Computed values

a-SiO2 slab with 4.1 surface OH per nm², reaction [C2H5O]* + MoO2Cl2 → Cl* + [C2H5O]MoO2Cl at a full inhibitor layer of ethanol (bound by EtOH + OH* → C2H5O* + H2O; 3.4 per nm²), 1.45 nm² cell, gas at 10 Pa by transition-state theory on HSE06-D3(BJ)//r2SCAN+rVV10 (remark: not checked against measurements; an unconfirmed saddle; one patch of a glass that a learned potential made; the slab has a lower form; with estimated vibrations) => log10 of the site-normalized net reaction rate in s⁻¹ at 250 °C, with competing channels neglected -6.6, log10 of the site-normalized net reaction rate in s⁻¹ at 400 °C, with competing channels neglected -5.4, log10 of the site-normalized net reaction rate in s⁻¹ at 550 °C, with competing channels neglected -4.5
breakdown of Rh(CH2CHCH)(CO)2 already adsorbed on rhodium (211) into Rh(CO)2* and CH2CHCH* by RPBE//rev-vdW-DF2 => forward activation barrier from the adsorbed reactant 0.37 eV
gaseous VO(OMe)3⁻, doublet, anion of: trimethoxooxovanadium by ωB97X-D3(BJ) => net Hirshfeld charge on the V atom 0.47 e, charge from Hirshfeld population analysis on the lone O bound to the central V -0.46 e, lowest charge on any coordinated methoxy group from Hirshfeld population analysis -0.35 e, max q_Hirshfeld(OMe ligand) -0.33 e, Hirshfeld spin population ρ_spin(V) 0.95, Hirshfeld spin population on the terminal O atom bonded to the central V -0.05
Cu_5/Si(100)-(2×1) with each dimer capped by one NH2 and one H, all NH2 groups lying along one side of the row, unreacted with the surface by r2SCAN+rVV10 (remark: this method missed its lab check; an atom lies within the surface; may include a change of the surface itself; rests on an intact structure that is metastable against reacting with the surface) => energy of the heaped or upright form less the flat-lying form -0.12 eV
YCoAl2 in Cmcm, axes a < c < b by DFT (r2SCAN) => unit-cell parameter a 4.004 Å, b-axis lattice constant 10.137 Å, c 6.957 Å
amorphous phase of InGaZnO4 (270 K/ps quench), Zn atom (bonded to 4 O; 3.76 Å from the defect) at an O vacancy (charge 0; the missing O was bonded to 1 In and 2 Ga; nearest metals Ga at 1.4 Å, Ga at 1.5 Å, In at 2.3 Å, In at 3.3 Å and In at 3.7 Å) by LAK on r2SCAN geometries (remark: such values missed their lab check; a learned potential made the glass; includes a lasting rearrangement of the glass) => ⁶⁷Zn quadrupole coupling constant (C_Q) 24.4 MHz
gaseous TaF4(OtBu), name: (tert-butoxo)tetrafluorotantalum by binary-encounter-Bethe (BEB) theory on Hartree-Fock orbitals with an ωB97M-V threshold (remark: not checked against measurements; Hartree-Fock's electronic state may differ from DFT's) => total ionization cross section at an incident electron energy of 12 eV 0.0577 Å², total ionization cross section at an incident electron energy of 15 eV 0.557 Å², total ionization cross section at an incident electron energy of 20 eV 3.06 Å², total ionization cross section at an incident electron energy of 30 eV 8.80 Å², total ionization cross section at an incident electron energy of 50 eV 14.7 Å², total ionization cross section at an incident electron energy of 70 eV 16.9 Å²
gaseous SiEtCl, name: chloro(ethyl)silicon by ωB97M-V//ωB97X-D3(BJ) => silicon 3p content of the orbital vacated by vertical electron removal 36 %, silicon 3s content of the orbital vacated by vertical electron removal 22 %, carbon 2p content of the orbital vacated by vertical electron removal 19 %, chlorine 3p content of the orbital vacated by vertical electron removal 13 %, hydrogen 1s content of the orbital vacated by vertical electron removal 5 %, r.m.s. radius of the orbital that loses an electron on vertical ionisation 1.8 Å